Calculated properties

According to revTPSS, Mg2SeTe [Pmn21] has a calculated widest gap in the density of states around E$_F$ of 2.272 eV and a calculated occupied-unoccupied gap of 2.272 eV.
At the GFN1-xTB (tight binding) level, ordered W$_{0.25}$Mo$_{0.75}$S$_2$ [No. 44] (remark: doubtful: it relaxed to a cell whose proportions differ from the given one's by over 8%) shows a calculated widest gap in the density of states around E$_F$ of 1.032 eV and a calculated occupied-unoccupied gap of 1.032 eV.